First-principles data

| compound | symmetry | theory | work function [eV] |
|---|---|---|---|
| Ti5N2(31-1) | C2/c | r²SCAN+rVV10 | 3.1 |
| half-Heusler yttrium platinum bismuth(110) | - | r²SCAN+rVV10 | 3.6 |